Calculated properties

Within TM, MoZnN₂ (P6₃/mmc) ((101̄0) biaxial strain, ε = +0.75%) is found to have a volume of 9.9 A^3/atom.

Within r2SCAN+D4, Zn₃Be₂S₄Se (I4̄m2) is found to have a directionally averaged hole effective mass (harmonic mean) of 0.445 m₀.